DFT results

We ran derived from AMSET without the carriers' screening of phonons (r2SCAN's bands fitted to HSE06's, with spin-orbit coupling), and from the phonons' Boltzmann equation (r2SCAN) on GeSe₂ [Fdd2] and found that its maximum figure of merit zT under electron doping at 300 K based on the computed lattice thermal conductivity is 0.3923.
We ran derived from AMSET without the carriers' screening of phonons (r2SCAN's bands fitted to HSE06's, with spin-orbit coupling), and from the phonons' Boltzmann equation (r2SCAN+rVV10) on Ta₂Te₉ [P1̄] and found that its maximum figure of merit zT under electron doping at 300 K based on the computed lattice thermal conductivity is 0.355.
When orthorhombic GeS [Pnma] is calculated with derived from AMSET without the carriers' screening of phonons (r2SCAN's bands fitted to HSE06's, with spin-orbit coupling), and from the phonons' Boltzmann equation (r2SCAN+D4), the maximum figure of merit zT under electron doping at 300 K based on the computed lattice thermal conductivity is 0.12.
When BiSb₃Te₆ [R3m] is calculated with derived from AMSET without the carriers' screening of phonons (r2SCAN's bands fitted to HSE06's, with spin-orbit coupling), and from the phonons' Boltzmann equation (r2SCAN+rVV10), the maximum figure of merit zT under electron doping at 300 K based on the computed lattice thermal conductivity is 0.154.
When Ga₂SiTe [I4̄2d] is calculated with derived from AMSET without the carriers' screening of phonons (r2SCAN's bands fitted to HSE06's, with spin-orbit coupling), and from the phonons' Boltzmann equation (r2SCAN+rVV10), the maximum figure of merit zT under electron doping at 300 K based on the computed lattice thermal conductivity is 0.125.
When CuGa₂AsTe₂ [I4̄m2] is calculated with derived from AMSET without the carriers' screening of phonons (r2SCAN's bands fitted to HSE06's, with spin-orbit coupling), and from the phonons' Boltzmann equation (r2SCAN+rVV10), the maximum figure of merit zT under electron doping at 300 K based on the computed lattice thermal conductivity is 0.0351.
We ran derived from AMSET without the carriers' screening of phonons (r2SCAN's bands fitted to HSE06's, with spin-orbit coupling), and from the phonons' Boltzmann equation (r2SCAN) on chalcopyrite CuGaSe₂ (temperature: 300, bands: hse06, carriers: electrons, doping: 19) and found that its maximum figure of merit zT under electron doping at 300 K based on the computed lattice thermal conductivity is 0.0213.
We ran derived from AMSET without the carriers' screening of phonons (r2SCAN's bands fitted to HSE06's, with spin-orbit coupling), and from the phonons' Boltzmann equation (r2SCAN+rVV10) on PbSc₂Te₄ [C2/m] and found that its maximum figure of merit zT under electron doping at 300 K based on the computed lattice thermal conductivity is 0.191.